Computed values

Formula; Space group; Method; Anisotropic Eliashberg Tc with the r2SCAN functional (incl. SOC correction, if any) [K]
Zr4CN3; R-3m; anisotropic Eliashberg theory in r2SCAN; 8.4
TiVB4; P6/mmm, #191; anisotropic Eliashberg theory in r2SCAN; 0.0
PrAg2In; Fm-3m; anisotropic Eliashberg theory in r2SCAN; 0.3
Sc2ZnN; Cmcm; anisotropic Eliashberg theory in r2SCAN; 0.2